First-principles data

Co3RuB4 in Pm was studied in r2SCAN, where its density equals 8.16 g cm⁻³, its energy above the convex hull of competing phases equals 65 meV atom⁻¹, its E<sub>coh</sub> equals 5.89 eV per atom and its density of states at the Fermi level equals 0.39 per eV per atom.
trigonal ordered Ge<sub>0.75</sub>Si<sub>0.25</sub> in No. 156 was studied in r2SCAN, where its E<sub>form</sub> equals 0.03 eV per atom.
Within r2SCAN, orthorhombic ZrSnTe<sub>3</sub> in No. 70 is found to have a magnetization M of 0.00 Bohr magnetons per atom.
Within strained cells' levels (r2SCAN, without spin-orbit coupling), Ag2MgGeSe4 in I-42m (temperature: 900, bands: hse06, carriers: holes, doping: 19) is found to have a deformation potential constant for holes of 1.8 eV.
trigonal LiRu<sub>7</sub>Rh<sub>4</sub> in No. 156 was studied in r2SCAN, where its magnetization M equals 0.00 Bohr magnetons per atom.
ScZr2 in Cmcm (spin-orbit: if heavy) was studied in isotropic Eliashberg theory in r2SCAN, where its T<sub>c</sub> (isotropic Migdal–Eliashberg) equals 6.2 K.
orthorhombic FeGa<sub>2</sub>N<sub>3</sub> in No. 31 was studied in Meep, on r2SCAN with the gap of HSE06, where its wire-grid polarization extinction ratio (PER) at 193 nm equals 26.1 dB and its WGP transmittance T at λ = 193 nm equals 33 %.
Within r2SCAN, monoclinic Ir<sub>2</sub>Pt<sub>3</sub>P<sub>10</sub> in No. 7 is found to have a magnetization M of 0.00 Bohr magnetons per atom.
Within r2SCAN, LiCuSi in P63/mmc is found to have a v<sub>F</sub> (rms) of 9.60 10⁵ m/s, an ω<sub>p</sub>,a of 6.15 eV, a plasma frequency for light polarized along b of 6.15 eV and a ħω_p,c of 7.80 eV.
monoclinic Se<sub>11</sub>S in No. 3 was studied in HSE06, where its computed bandgap equals 1.66 eV.
tetragonal Pd<sub>2</sub>Cu<sub>5</sub>Be<sub>5</sub> in No. 129 was studied in PBEsol, where its shear modulus of elasticity equals 59 GPa and its Young's modulus equals 158 GPa.
The (11-23) surface plane of rhombohedral NbC<sub>6</sub> in No. 166 was studied in r2SCAN, where its surface energy equals 0.50 J m-2.
Within r2SCAN, at 300 K with vibrations, rhombohedral ScIr(BO<sub>3</sub>)<sub>2</sub> in No. 148 is found to have an equilibrium volume at 300 K (r2SCAN + phonons) of 9.72 A^3/atom.
orthorhombic Ca<sub>7</sub>Bi<sub>3</sub>O<sub>2</sub> in No. 65 was studied in rev-vdW-DF2, where its E<sub>form</sub> equals -1.60 eV per atom.
GdFeO3 in P63cm was studied in derived from displacements and Berry phases for the dielectric response (r2SCAN+U), where its mean wavenumber of the polar vibrational modes equals 282 cm-1.
Within r2SCAN, orthorhombic BaPd<sub>3</sub>Sb<sub>4</sub> in No. 63 is found to have a magnetization M of 0.00 Bohr magnetons per atom.
Within HSE06, orthorhombic RbCu<sub>2</sub>I<sub>3</sub> in No. 63 is found to have a computed bandgap of 3.60 eV.
monoclinic NaCuO<sub>2</sub> in No. 12 (temperature: 300) was studied in Boltzmann equation in r2SCAN+U, where its orientation-averaged phonon thermal conductivity at T = 300 K from r²SCAN+U Boltzmann transport calculations equals 18.97 W m-1 K-1, its lattice thermal conductivity along the least conductive direction at 300 K (r2SCAN+U) equals 5.63 W m-1 K-1, its r2SCAN+U anisotropy ratio (max/min) of the lattice thermal conductivity at 300 K equals 7.3, its mean relative phonon linewidth at 300 K (r2SCAN+U) equals 1.8 % and its off-diagonal share of the phonon thermal conductivity at 300 K in an r2SCAN+U BTE calculation equals 1.17 %.
cristobalite-type BPO<sub>4</sub> in No. 82 (temperature: 300, mass of: B, mass: 69.7) was studied in Boltzmann equation in r2SCAN+rVV10, with B's mass set to 69.7, where its off-diagonal share of the phonon thermal conductivity at 300 K from r2SCAN Boltzmann transport with one atomic species assigned a different mass equals 0.27 %, its four-phonon contribution to the total scattering rate of heat-carrying phonons at 300 K with one element's mass modified (BTE, r2SCAN) equals 7.1 %, its Λ<sub>50</sub> at 300 K (phonon BTE, r2SCAN, mass of one element changed) equals 72.7 nm, its BTE-calculated LTC along the a axis at 300 K using r2SCAN with one element assigned a different mass equals 52.41 W m-1 K-1, its b-axis lattice thermal conductivity at 300 K (BTE, r2SCAN) with the atomic mass of one element changed equals 52.41 W m-1 K-1 and its r²SCAN Boltzmann transport lattice thermal conductivity κ<sub>lat</sub> along c at 300 K with an artificial mass for one element equals 41.50 W m-1 K-1.
Within r2SCAN+rVV10, the (10-1) surface plane of α-Bi<sub>2</sub>O<sub>3</sub> is found to have a surface energy of 0.59 J m-2.
Within G0W0 from r2SCAN, with spin-orbit coupling where it matters, averaged at 300 K, over all directions, orthorhombic Al<sub>4</sub>As<sub>2</sub>S<sub>3</sub> in No. 36 (start: r²SCAN, carriers: electrons) is found to have a mean effective mass of conduction electrons from one-shot GW of 0.50 mₑ.
tetragonal NbV<sub>2</sub>O<sub>3</sub> in No. 123 was studied in r2SCAN, from the optical spectrum, where its Drude plasma frequency equals 2.79 eV.
tetragonal AuAlTe<sub>2</sub> in No. 122 was studied in r2SCAN, where its volume equals 29.9 A^3/atom.
rhombohedral BiCO<sub>3</sub> in No. 160 was studied in HSE06, where its computed direct gap E<sub>g</sub>^dir equals 2.74 eV.